Simulation summary

* Ta8W2Mo in C2/m: r2SCAN meta-GGA ε″ (interband, 0.5 eV) 97, ε″ (interband, 0.75 eV) 59, ε″ (interband, 1 eV) 36, ε″ (interband, 1.25 eV) 20, ε″ (interband, 1.5 eV) 15, ε″ (interband, 2 eV) 18
* C14H18BrNO3 in P-1: r²SCAN+rVV10 shifted to the HSE06 gap photon energy at which the direct absorption coefficient reaches 1 μm⁻¹ 3.56 eV, computed absorption threshold measured from the band-gap energy 0.04 eV, photon energy at which the direct absorption coefficient reaches 10 μm⁻¹ 4.40 eV, coefficient of direct absorption for 589 nm light 0.00 per μm, ideal solar cell efficiency for a 0.5 μm thick absorber with direct absorption only 1.0 %
* C10H11FINO2 in P-1: r²SCAN+rVV10 shear modulus μ 5.6 GPa, Young's modulus E 14.5 GPa, lateral contraction ratio ν 0.29, theoretical density 2.05 g/cm3, inverse volume compressibility 11.2 GPa, universal elastic anisotropy index 5.5
* Fe5Ge in P-3m1: r2SCAN meta-GGA ħω_p 5.16 eV, √⟨v_F²⟩ 4.59 ×10⁵ m/s, ρ·λ 11.2 ×10⁻¹⁶ Ω m², ħω_p,min 4.35 eV, max. plasma freq. 5.52 eV, resistivity–mean free path product along the best axis 9.76 ×10⁻¹⁶ Ω m²
* TlCa3I8 in R-3m: r²SCAN+rVV10 ρλ figure of merit along the worst transport axis 146 ×10⁻¹⁶ Ω m²
* ScTa6Sn6 in P6/mmm: r2SCAN meta-GGA unscreened Drude plasma frequency ħω_p 2.42 eV, lowest-energy plasmon 17.36 eV, solar absorptance of an opaque sample 45 %, luminous transmittance T_lum for a 10 nm thin film 25 %, energy width ΔE of the hyperbolic window 0.00 eV, interband ε2 averaged over 800–2500 nm 42
* Pd8SiAs2 in C2/m: r2SCAN meta-GGA ε″ (interband, 3 eV) 11, ε″ (interband, 5 eV) 7.2
* Ba2FeTiO6 in P3m1: r²SCAN+U net magnetic moment μ 0.07 μB per atom
* NaGdAs2O7 in C2: r2SCAN meta-GGA magnetic moment on the gadolinium atom 6.85 μ_B
* Mn2O(BO3) in P21/c: r²SCAN+U bulk modulus B0 139 GPa
* LaYCo2Ge4 in Amm2: r2SCAN meta-GGA (remark: metallic, and in good metals electrons carry most of the heat) Pugh's ratio B/G 2.06, longitudinal sound velocity vL 4.86 km/s, shear sound velocity 2.64 km/s, mean sound speed 2.94 km/s, T_Debye 332 K, κph,min 0.81 W/mK
* Sr2Ag2SeSF2 in P4mm: r2SCAN meta-GGA C11 116 GPa, C12 35.5 GPa, C13 45.5 GPa, C33 77.9 GPa, C44 33.0 GPa, C66 27.8 GPa
* Tl2CaP2O6 in R-3m: r²SCAN+SOC valence-band spin splitting 0.00 meV, valence-band spin-splitting constant 0.00 eV Å, conduction-electron spin splitting 0.00 meV, CB spin-splitting coefficient α 0.00 eV Å
* ZrRu6P4 in P-6m2: r2SCAN meta-GGA 4d orbital population per Zr atom (occupied states) 2.9, mean energy of the filled zirconium 4d states measured from the Fermi level -3.04 eV, 4d orbital population per Ru atom (occupied states) 7.3, mean energy of the filled ruthenium 4d states measured from the Fermi level -3.04 eV, 3p orbital population per P atom (occupied states) 3.4, mean energy of the filled phosphorus 3p states measured from the Fermi level -5.44 eV
* K3CuCd2F9 in C2/m: r2SCAN meta-GGA DOS effective mass md* of the conduction band 6.8 m_e, electron effective density of states (Nc) at room temperature 4.4e+20 per cm³, energy separation to the next conduction band of the same spin 1.59 eV, effective hole mass 3.4 m_e, hole density-of-states effective mass 4.9 m_e, VB effective density of states at room temperature 2.8e+20 per cm³
* Li4US5 in I4/m: r2SCAN meta-GGA volume 18.2 A^3/atom
* La6Ir3Pd in P21/m: r2SCAN meta-GGA density of states at the Fermi level 0.63 per eV per atom
* CsPb in I4_1/acd: r2SCAN meta-GGA DOS effective mass md* of the conduction band 0.41 m_e, electron effective density of states (Nc) at room temperature 6.5e+18 per cm³, energy of the next conduction band above the lowest one 0.00 eV, effective hole mass 0.75 m_e, hole density-of-states effective mass 0.67 m_e, VB effective density of states at room temperature 1.4e+19 per cm³
* Tl2RhNp3O12 in P1: r²SCAN shifted to the HSE06 gap RI at 589 nm (37° from the c axis) 1.95, index of refraction at 24° to the b-axis for a wavelength of 589 nm 2.26, n(589 nm) at 32° from the a axis 2.58
* Gd2Sc2Ge2O in I4/mmm: r2SCAN meta-GGA 4s orbital population per Ge atom (occupied states) 1.4, mean energy of the filled germanium 4s states measured from the Fermi level -8.65 eV, 4p orbital population per Ge atom (occupied states) 3.3, mean energy of the filled germanium 4p states measured from the Fermi level -2.33 eV, 2p orbital population per O atom (occupied states) 4.9, mean energy of the filled oxygen 2p states measured from the Fermi level -6.57 eV
* Ba3AlSe4Cl in Pnma: r²SCAN+rVV10 Pugh's ratio B/G 2.19, longitudinal sound velocity vL 3.63 km/s, shear sound velocity 1.93 km/s, mean sound speed 2.16 km/s, T_Debye 206 K, κph,min 0.43 W/mK
* MgZrIn2 in Cmmm: r2SCAN meta-GGA 4d orbital population per Zr atom (occupied states) 3.3, mean energy of the filled zirconium 4d states measured from the Fermi level -1.55 eV, 5s orbital population per In atom (occupied states) 1.2, mean energy of the filled indium 5s states measured from the Fermi level -5.90 eV, 5p orbital population per In atom (occupied states) 2.5, mean energy of the filled indium 5p states measured from the Fermi level -2.93 eV
* Mg5Zn in Amm2: r2SCAN meta-GGA energy width ΔE of the hyperbolic window 0.00 eV, interband ε2 averaged over 800–2500 nm 85
* YMnTeO6 in C2/c: r²SCAN+U mean Mn spin magnetic moment including the spin polarization it induces 4 μ_B